DFT (PBEsol) gives Fe₃N₂ (space group R-3c) (120-degree spin ordering) a net spin moment of 0.00 μB/atom.

vdW-DF3-opt1 predicts that B19 WIr has a density of states within about 0.2 eV of the Fermi energy of 0.629 states/eV per atom and a ⟨vF⟩ of 5.859 10⁵ m/s.

r2SCAN+D3(BJ) predicts that Bi₄As₂S₃ (space group P-3m1) has a unit cell dimension a of 4.104 Å, a lattice constant c of 16.23 Å, a ρ of 7.591 g/cm³ and a mean nearest-neighbour distance of 2.818 Å.

SCAN+rVV10 predicts that Cs₂Lu₂Bi₂S (space group I4/mmm) (remark: doubtful: it includes the strain energy of another functional's geometry) has an E_form of -1.14 eV atom⁻¹.

r2SCAN+SOC predicts that Au₃Si (space group Pm-3m) has a density of states within about 0.2 eV of the Fermi energy of 0.352 states/eV per atom.

DFT (r2SCAN) gives Ba₂HfNbSe₆ (space group P4/mmm) a reflectance R at λ = 589 nm of 44.78 %, a RI at 589 nm of 3.027, a k at 589 nm of 2.390, a RI at 193 nm of 1.702 and a k at 193 nm of 1.517.

r2SCAN+D3(BJ) gives LuYAsSb (space group R3m) a theoretical band-gap energy of 0.00 eV.

PET-OMat-S (machine-learned potential) gives Fe₃B₂ (space group P4/mbm) (1.5 GPa) an average volume per atom of 8.6 A^3/atom.